First-principles data

Formula & Case & Functional & Remark & Result \\
\hline
pristine Cu(111) & reaction SiH3(NiPr2) → C6H16NSi* + H* (by C-H scission; SiH3(NiPr2) = (diisopropylamino)silane) at a full inhibitor layer of aniline (bound by aniline → C6H6N* + ½ H2; 5.4 per nm²), surface cell area 1.48 nm², p = 10 Pa & transition-state theory on rev-vdW-DF2//r²SCAN+rVV10 & not checked against measurements; a surface atom is drawn up, over an unknown barrier; from a constrained structure, not a true saddle; with estimated vibrations & k$_{B}$ T² d ln k/dT for the reaction from the adsorbed state at 250 °C 3.15 eV; log k (base 10, k in s⁻¹) for the surface reaction from the adsorbed state at 250 °C -18.0; log10 of the reactive sticking coefficient at 250 °C -32.9 \\
β-Si$_{3}$N$_{4}$(0001) (NH$_{2}$: 6.0 nm⁻², NH: 6.0 nm⁻²) & band of the scissor of NH2 bonded to two Si (one mode per cell) at the reacting site before the step N-MoF5* + N2H4 → N-MoF4(NHNH2)* + HF (earlier: MoF6 binds at N-H and loses F as HF; one surface proton had also moved), 1.5 nm² supercell & DFT (PBEsol) & not checked against measurements; rough, from few k-points & in-plane infrared intensity I$_{x}$ + I$_{y}$ per cell 110 km/mol \\